CaMnCl4 (space group No. 10) / r²SCAN+U+rVV10 / b-axis hole effective mass 1.4 m0 / m*h (∥ [101]) 2.8 m0
C16H18Cl2O2Sn (space group P-1) / r²SCAN+rVV10 / hole effective mass at 7° from the normal to the ab plane 6.1 m0 / hole effective mass at 8° from the normal to the ac plane 18 m0 / hole eff. mass (7° from a) 30 m0
AgGaGeS4 (AGGS) (space group No. 1) / r²SCAN / hole mass along an axis tilted 3° from [110] 1.7 m0 / hole mass along an axis tilted 12° from [1−10] 12 m0 / hole effective mass at 12° from the normal to the ab plane 26 m0
C13H9F2NO (space group No. 2) / r²SCAN+rVV10 / hole mass along an axis tilted 17° from [111] 4.6 m0 / hole mass along an axis tilted 30° from [10−1] 7.2 m0 / effective mass of holes at 12° to the b-axis 30 m0
RbBiPo2 (space group No. 166) / r²SCAN+rVV10 / m* of holes parallel to the (001) plane 0.83 m0 / hole effective mass along [001] 7.1 m0
MFM-300(V(IV)) (C16H6O10V2) / r²SCAN+rVV10 / hole effective mass along [001] 0.69 m0
FeC6N2H4Br2 (space group No. 26) / r²SCAN+rVV10 / b-axis hole effective mass 16 m0 / hole effective mass along [001] 37 m0 / hole eff. mass (a direction) 38 m0
RbHgIF2 (space group P21/m) / r²SCAN+rVV10 / b-axis hole effective mass 4.0 m0 / hole effective mass along [001] 8.0 m0 / effective mass of holes normal to the (100) plane 30 m0
Rb2PdPt2S4 (space group Fmmm) / r²SCAN+rVV10 / hole effective mass along [001] 0.85 m0 / hole eff. mass (a direction) 1.5 m0 / b-axis hole effective mass 2.3 m0
CsKNa2Se2 (space group No. 99) / r²SCAN+rVV10 / m* of holes parallel to the (001) plane 1.5 m0 / hole effective mass along [001] 5.2 m0
C11H12N2S (space group P-1) / r²SCAN+rVV10 / hole mass along an axis tilted 2° from [11−1] 2.0 m0 / hole mass along an axis tilted 11° from [1−1−1] 38 m0
Li2CdUS4 (space group No. 10) / r²SCAN / b-axis hole effective mass 0.65 m0 / hole mass along an axis tilted 5° from [101] 14 m0
Ba3ZnPtO6 (space group No. 167) / r²SCAN / m* of holes parallel to the (001) plane 6.0 m0 / hole effective mass along [001] 1.3 m0
RbPbBiO3 (space group No. 11) / r²SCAN / hole eff. mass (2° from a) 0.97 m0 / b-axis hole effective mass 6.5 m0 / hole effective mass at 2° from the normal to the ab plane 7.5 m0
BaGe7P12 (space group No. 148) / r²SCAN / m* of holes parallel to the (001) plane 0.57 m0 / hole effective mass along [001] 0.54 m0
NaAcCr2O8 (space group No. 119) / r²SCAN / m* of holes parallel to the (001) plane 4.6 m0 / hole effective mass along [001] 9.5 m0
Cs2KInBi2 (space group No. 72) / r²SCAN+rVV10 / hole eff. mass (a direction) 0.47 m0 / hole effective mass along [001] 2.5 m0 / b-axis hole effective mass 4.1 m0
Cu2ZnSnS4 (space group P-42c) / r²SCAN / m* of holes parallel to the (001) plane 0.86 m0 / hole effective mass along [001] 0.74 m0
Ba4Ta2WO12 (space group No. 160) / r²SCAN / m* of holes parallel to the (001) plane 3.9 m0 / hole effective mass along [001] 18 m0
Ba2TiS4 (space group No. 11) / r²SCAN+rVV10 / b-axis hole effective mass 0.67 m0 / hole eff. mass (7° from a) 3.3 m0 / hole effective mass at 7° from the normal to the ab plane 12 m0
Hg4As2O7 (space group Pnma) / r²SCAN / b-axis hole effective mass 0.51 m0 / hole effective mass along [001] 0.79 m0 / hole eff. mass (a direction) 3.7 m0
AcZn3N3 (space group P63/m) / r²SCAN / m* of holes parallel to the (001) plane 1.2 m0 / hole effective mass along [001] 0.15 m0
RbTl3U2S6 (space group C2/m) / r²SCAN+rVV10 / b-axis hole effective mass 1.0 m0 / hole effective mass along [001] 49 m0
Sr3CoScO6 (space group R-3c) / r²SCAN+U / m* of holes parallel to the (001) plane 4.0 m0 / hole effective mass along [001] 3.3 m0
NaLiPdSe2 (space group Cmc21) / r²SCAN / b-axis hole effective mass 0.99 m0 / hole effective mass along [001] 1.2 m0 / hole eff. mass (a direction) 1.5 m0
Ag2BeCl4 (space group I-42m) / r²SCAN+rVV10 / m* of holes parallel to the (001) plane 2.2 m0 / hole effective mass along [001] 4.7 m0
Cu2C5NH4SCl (space group No. 7) / r²SCAN / hole eff. mass (6° from a) 0.53 m0 / hole effective mass at 6° from the normal to the ab plane 3.5 m0 / b-axis hole effective mass 20 m0
LiMn(SO4)(OH) (lithium manganese hydroxysulfate) (space group No. 14) / r²SCAN+U / hole effective mass along [001] 6.3 m0 / b-axis hole effective mass 18 m0
C4H2CdN2O2 (space group No. 15) / r²SCAN+rVV10 / hole mass along an axis tilted 8° from [10−1] 1.3 m0 / hole mass along an axis tilted 19° from [101] 9.8 m0 / b-axis hole effective mass 29 m0
NaInCl2F2 (space group No. 13) / r²SCAN / hole mass along an axis tilted 8° from [101] 0.92 m0 / hole mass along an axis tilted 2° from [10−1] 9.7 m0
CH6BeCl3P (space group No. 7) / r²SCAN+rVV10 / b-axis hole effective mass 9.2 m0
CeScO2Se (space group No. 99) / r²SCAN / m* of holes parallel to the (001) plane 29 m0